[r2SCAN+rVV10] rhombohedral NaSbBr₆ in R3̄: calculated lowest direct bandgap = 1.29 eV
[HSE06 hybrid DFT] tetragonal BaSr₃CaO₅ in I4mm: calculated lowest direct bandgap = 3.96 eV
[HSE06 hybrid DFT] anti-Ruddlesden–Popper Ba₄As₂O: calculated lowest direct bandgap = 1.26 eV
[r2SCAN meta-GGA] triclinic AgTiF₆ in P1̄: calculated lowest direct bandgap = 1.08 eV
[HSEsol] hexagonal Rb₂Se₂ in P6̄2m: calculated lowest direct bandgap = 2.21 eV, ρ = 3.66 g cm⁻³, signed distance to the hull of all other phases (positive above) = -41 meV atom⁻¹
[HSE06 hybrid DFT] iodide of Millon's base (Hg₂NI): calculated lowest direct bandgap = 1.75 eV
[HSEsol] Ag2CdSI2 in Cmc21: calculated lowest direct bandgap = 2.12 eV, ρ = 5.53 g cm⁻³, signed distance to the hull of all other phases (positive above) = 42 meV atom⁻¹
[HSE06 hybrid DFT] orthorhombic RbPbCl₃ (rubidium lead trichloride) in Cmcm: calculated lowest direct bandgap = 4.25 eV
[r2SCAN meta-GGA] orthorhombic Ca₂MnO₃ in Fddd: calculated lowest direct bandgap = 2.81 eV
[HSE06 hybrid DFT] WSe3 in Ama2: calculated lowest direct bandgap = 1.26 eV
[HSE06 hybrid DFT] tetragonal MgMn₄ZnAs₄ in I4̄2m: calculated lowest direct bandgap = 1.56 eV
[HSE06 hybrid DFT] rhombohedral Pb₂MgTeO₆ in R3̄: calculated lowest direct bandgap = 4.35 eV, ρ = 8.64 g cm⁻³, signed distance to the hull of all other phases (positive above) = 21 meV atom⁻¹